Computed values

InAlO3 (P63/mmc), temperature: 300, carriers: holes, doping: 19 / DFT (r2SCAN) / mobility of holes at 300 K by AMSET along the second-best axis 10 cm²/(V s) / share of polar phonons in the pure crystal's scattering of holes at 300 K 96 % / rate at which polar phonons scatter holes in the pure crystal at 300 K 59.2 per ps / mobility with 10¹⁹ holes per cm³ at 300 K by AMSET 8 cm²/(V s) / conductivity with 10¹⁹ holes per cm³ at 300 K by AMSET 13 S/cm / peak power factor with holes at 300 K by AMSET along the best axis 16.4 μW/(cm K²)
karrooite (MgTi2O5) (Cmcm, no. 63), temperature: 300, carriers: holes, doping: 19 / r2SCAN+U / mobility of holes at 300 K by AMSET along the second-best axis 9 cm²/(V s) / share of polar phonons in the pure crystal's scattering of holes at 300 K 90 % / rate at which polar phonons scatter holes in the pure crystal at 300 K 36.5 per ps / mobility with 10¹⁹ holes per cm³ at 300 K by AMSET 15 cm²/(V s) / conductivity with 10¹⁹ holes per cm³ at 300 K by AMSET 24 S/cm / peak power factor with holes at 300 K by AMSET along the best axis 27.0 μW/(cm K²)